Task: estimate the r2SCAN+rVV10 result for the etch step (*O)SiF3 + H2S(g) → *OH + SiF3(SH)(g) (H2S breaking the last Si-O back bond; once the site has reacted with 2 HF) on (101) surface of α-cristobalite SiO2 with a single-silanol density of 4.9 nm⁻² (1.63 nm² cell) (remark: not checked against measurements).
Answer: initial-state adsorption energy E_ad (negative for binding) -0.48 eV, net energy change from isolated reactants to isolated products 0.82 eV, energy of the separated products relative to the separated reactants for the best site found 0.74 eV, reaction energy from separated reactants to adsorbed products 0.25 eV and energy required to desorb the volatile reaction product 0.57 eV

Q: What does HSE06-D3(BJ)//r2SCAN+rVV10 with a CCSD(T) cluster correction give for the reaction BH3(g) + Cl* → BH2* + HCl(g) (exchange with a surface group; the two bonds swap partners) at a surface Ge atom next to Si on Cl-passivated Si(001)-2×1 (2.36 nm² cell) (remark: not checked against measurements)?
A: The reactant E_ad (negative for exothermic adsorption) is -0.21 eV, the net energy change from isolated reactants to isolated products is 0.38 eV, the reaction energy from isolated reactants to adsorbed products (before desorption) is 0.04 eV and the energy cost of releasing the product molecule from the surface into the gas phase is 0.34 eV.

Task: estimate the rev-vdW-DF2//r2SCAN+rVV10 result for the etch step Cl2(g) → Cl (on the site's neighbour Si) + Cl (on the site's own Si), with the surface's Si-Si (the named bond) parted (the first reaction of Cl2 near the Si-Si dimer bond of (*O)(*Si)(*SiCl)SiCl; O inserted in one of its back bonds) on Cl/Si(100)-(2×1) with Cl-Si-Si-Cl dimers (1.18 nm² cell) (remark: not checked against measurements).
Answer: initial-state adsorption energy E_ad (negative for binding) -0.21 eV and reaction energy from separated reactants to product -2.20 eV

Task: estimate the rev-vdW-DF2//r2SCAN+rVV10 result for the reaction N-H* + Ru(EtCp)2 → N-Ru(EtCp)* + EtCpH (first ligand exchange) on β-Si3N4(0001) with 6.0 NH2 and 6.0 NH per nm² (1.50 nm² cell) (remark: not checked against measurements).
Answer: pre-reaction adsorption energy, negative when bound -0.64 eV, E(separated products) − E(separated reactants) 1.93 eV, overall reaction energy at the best site found, separated reactants to separated products 1.86 eV, reaction energy from separated reactants to adsorbed products, before desorption 1.57 eV and E_des (product) 0.36 eV